First-principles data

HfZrMoCo [P4mm] (in the HfZrMoRh lattice) was studied in LDA, where its magnetization M equals 0.03 μB per atom.

KLiSnS2 [C2/m] (under 3 GPa pressure) was studied in r²SCAN, where its volume equals 23.4 Å³ per atom.

Within MACE-MPA-0 (machine-learned potential), Hf8In [I4/mmm] is found to have a volume of 22.1 Å³ per atom.

Within LDA, RbKSb2S4 [C2] is found to have an electron band mass of 0.58 m_e.